First-principles data

formula & symmetry & system & functional & remark & surface energy γ [J/m2] \\
\hline
Ti$_{2}$CoPtSi$_{2}$(010) slab & P2$_{1}$/m, monoclinic & 7.4 Å thick layer & PBE & doubtful: it includes the strain energy of another functional's geometry & 2.56 \\
MoN & P63/mmc & (11-20) surface, 4.3 Å film & vdW-DF-cx & doubtful: it includes the strain energy of another functional's geometry & 2.98 \\
AgAl5 & C2/m & (100) surface, 14.0 Å film & optB86b-vdW & doubtful: it includes the strain energy of another functional's geometry & 0.99 \\
strontium disilicide (SrSi$_{2}$) & P4$_{3}$32, cubic & (001)-oriented surface, 6.5 Å thick layer & r²SCAN & - & 0.92 \\
AlBiO$_{3}$(11$\bar{2}$0) slab & R$\bar{3}$, rhombohedral & 5.0 Å thick layer & r²SCAN & - & 0.84 \\
CdHgSSe & R3m & (11-20) surface, 6.3 Å film & LDA & - & 0.41 \\
ZrGa$_{3}$(100) slab & I4/mmm, tetragonal & 3.9 Å thick layer & PBEsol & doubtful: it includes the strain energy of another functional's geometry & 1.60 \\
Mg3Cd & Pm-3m & (111) surface, 5.0 Å film & r²SCAN & doubtful: it includes the strain energy of another functional's geometry & 0.58 \\
CuPt-ordered In$_{0.5}$Ga$_{0.5}$As(11$\bar{2}$0) slab & - & 10.4 Å thick layer & r²SCAN & doubtful: it includes the strain energy of another functional's geometry & 0.58 \\
In$_{2}$GaSb$_{3}$(11$\bar{2}$0) slab & P3m1, trigonal & 4.5 Å thick layer & PET-OMat-S (machine-learned potential) & - & 0.31 \\
In2PSb & P3m1 & (11-20) surface, 4.4 Å film & PET-OMAD-S (machine-learned potential) & - & 0.39 \\
NbTiN$_{2}$(10$\bar{1}$0) slab & P$\bar{3}$m1, trigonal & 5.0 Å thick layer & PBEsol & - & 2.00 \\
barium monosilicide (BaSi) & Cmcm, orthorhombic & (001)-oriented surface, 8.2 Å thick layer & PBE+D3(BJ) & doubtful: it includes the strain energy of another functional's geometry & 0.74 \\
tin(II) sulfide (SnS) & Pnma, orthorhombic & (010)-oriented surface, 4.0 Å thick layer & SevenNet-0 (machine-learned potential) & - & 0.17 \\
WGeSi(110) slab & I4mm, tetragonal & 9.2 Å thick layer & LDA & doubtful: it includes the strain energy of another functional's geometry & 2.30 \\
aluminum antimonide (AlSb) & - & (110)-oriented surface, 13.1 Å thick layer & PBE & doubtful: it includes the strain energy of another functional's geometry & 0.58 \\
TiIrO4 & Cmmm & (010) surface, 13.0 Å film & PBE & - & 0.79 \\
NaAlSi & P4/nmm & (100) surface, 16.4 Å film & PBEsol & - & 0.67 \\
rock-salt tin monoselenide(110) slab & Fm$\bar{3}$m, cubic & 6.3 Å thick layer & rev-vdW-DF2 & - & 0.64 \\
CeNi2GaAs & I4mm & (100) surface, 8.1 Å film & MACE-MPA-0 (machine-learned potential) & - & 1.15 \\
diiron silicide (Fe$_{2}$Si) & P$\bar{3}$m1, trigonal & (10$\bar{1}$0)-oriented surface, 13.6 Å thick layer & PBE & - & 2.14 \\
In$_{2}$GaAlN$_{4}$(11$\bar{2}$0) slab & P3m1, trigonal & 8.4 Å thick layer & PET-OMat-S (machine-learned potential) & - & 1.27 \\
LiAgF$_{2}$(110) slab & I$\bar{4}$2d, tetragonal & 9.2 Å thick layer & PET-OMat-S (machine-learned potential) & - & 0.30 \\
wurtzite boron nitride(11$\bar{2}$0) slab & - & 5.1 Å thick layer & revPBE & doubtful: it includes the strain energy of another functional's geometry & 1.92 \\